First-principles data

formula; symmetry; theory; interband ε_2 at 0.5 eV; interband ε_2 at 0.75 eV; interband ε_2 at 1 eV; interband ε_2 at 1.25 eV; interband ε_2 at 1.5 eV; interband ε_2 at 2 eV
In2Hf3S6; C2/m; DFT-r2SCAN; 24; 9.2; 6.0; 2.7; 2.5; 2.2